Computed values

G₀W₀@r2SCAN, before the exciton run on ordered Cd0.25Zn0.75S [P-43m] finished: theoretical band gap by G0W0, before the exciton = 3.27 eV
G₀W₀@r2SCAN, before the exciton run on lutetium tantalate [P2/c] finished: theoretical band gap by G0W0, before the exciton = 6.58 eV
G₀W₀@r2SCAN, before the exciton run on AgSbSO2F6 [P21/c] finished: theoretical band gap by G0W0, before the exciton = 6.17 eV
G₀W₀@r2SCAN, before the exciton run on Ag16TiSi7S24 [P1] finished: theoretical band gap by G0W0, before the exciton = 2.50 eV
G₀W₀@r2SCAN, before the exciton run on ordered MgTe0.8S0.2 [I-4m2] finished: theoretical band gap by G0W0, before the exciton = 3.93 eV
G₀W₀@r2SCAN, before the exciton run on AgMg2GaTe4 [I-42m] finished: theoretical band gap by G0W0, before the exciton = 2.57 eV
G₀W₀@r2SCAN, before the exciton run on BaZn2O3 [Immm] finished: theoretical band gap by G0W0, before the exciton = 3.54 eV
G₀W₀@r2SCAN, before the exciton run on CaPtO3 [Cmcm] finished: theoretical band gap by G0W0, before the exciton = 3.04 eV
G₀W₀@r2SCAN, before the exciton run on KBaBiWO6 [F-43m] finished: theoretical band gap by G0W0, before the exciton = 3.31 eV
G₀W₀@r2SCAN, before the exciton run on Cu2InBSe4 [I-4] finished: theoretical band gap by G0W0, before the exciton = 1.29 eV
G₀W₀@r2SCAN, before the exciton run on Li2ZnSnS4 [Pc] finished: theoretical band gap by G0W0, before the exciton = 4.03 eV
G₀W₀@r2SCAN, before the exciton run on half-Heusler LiAlSi finished: theoretical band gap by G0W0, before the exciton = 0.66 eV
G₀W₀@r2SCAN, before the exciton run on CdIn4P4Se [R3m] finished: theoretical band gap by G0W0, before the exciton = 1.30 eV
G₀W₀@r2SCAN, before the exciton run on Ga(NH3)3F3 [P21/c] finished: theoretical band gap by G0W0, before the exciton = 9.07 eV
G₀W₀@r2SCAN, before the exciton run on ordered AgIn0.5Ga0.5Te2 [I-4] finished: theoretical band gap by G0W0, before the exciton = 1.12 eV
G₀W₀@r2SCAN, before the exciton run on HfSnO4 [Cmmm] finished: theoretical band gap by G0W0, before the exciton = 4.65 eV
G₀W₀@r2SCAN, before the exciton run on indium germanate [Fd-3m] finished: theoretical band gap by G0W0, before the exciton = 3.44 eV
G₀W₀@r2SCAN, before the exciton run on zinc aluminate spinel finished: theoretical band gap by G0W0, before the exciton = 7.21 eV
G₀W₀@r2SCAN, before the exciton run on BaZnO2 [P3121] finished: theoretical band gap by G0W0, before the exciton = 4.39 eV
G₀W₀@r2SCAN, before the exciton run on K2ZnGe2O6 [C2221] finished: theoretical band gap by G0W0, before the exciton = 5.95 eV
G₀W₀@r2SCAN, before the exciton run on Na2BSO4F3 [P-1] finished: theoretical band gap by G0W0, before the exciton = 10.57 eV
G₀W₀@r2SCAN, before the exciton run on Ti3SnO8 [P2] finished: theoretical band gap by G0W0, before the exciton = 4.16 eV
G₀W₀@r2SCAN, before the exciton run on SrSn2O3 [Pcca] finished: theoretical band gap by G0W0, before the exciton = 3.72 eV
G₀W₀@r2SCAN, before the exciton run on Na2SiTeO6 [R3] finished: theoretical band gap by G0W0, before the exciton = 6.59 eV
G₀W₀@r2SCAN, before the exciton run on La3YO6 [R-3] finished: theoretical band gap by G0W0, before the exciton = 6.16 eV
G₀W₀@r2SCAN, before the exciton run on ordered Sn0.5Ge0.5O2 [P21/c] finished: theoretical band gap by G0W0, before the exciton = 3.59 eV
G₀W₀@r2SCAN, before the exciton run on beta-Zr2N2S finished: theoretical band gap by G0W0, before the exciton = 1.51 eV
G₀W₀@r2SCAN, before the exciton run on Ba2(CN2)I2 [C2/m] finished: theoretical band gap by G0W0, before the exciton = 5.70 eV
G₀W₀@r2SCAN, before the exciton run on monoclinic Sr2ScSbO6 finished: theoretical band gap by G0W0, before the exciton = 6.67 eV
G₀W₀@r2SCAN, before the exciton run on Cs4BaI6 [R-3c] finished: theoretical band gap by G0W0, before the exciton = 6.34 eV
G₀W₀@r2SCAN, before the exciton run on orthorhombic silicon diphosphide [Pbam] finished: theoretical band gap by G0W0, before the exciton = 2.10 eV
G₀W₀@r2SCAN, before the exciton run on CaFe2O4-type strontium indate finished: theoretical band gap by G0W0, before the exciton = 3.86 eV